Crystal & Symmetry & measured & Method & Hill shear modulus [GPa] & Hill-averaged Young's modulus [GPa] & Elastic tensor component C11 [GPa] & Elastic tensor component C12 [GPa] & Elastic tensor component C13 [GPa] & Elastic tensor component C33 [GPa] \\
\hline
NiAs-type AlAs & P63/mmc & AlAs (F-43m): shear modulus 42.4 GPa, Young's modulus 116 GPa & GGA-PBEsol & 39.68 & 103.8 & 145.3 & 61.73 & 60.92 & 154.8 \\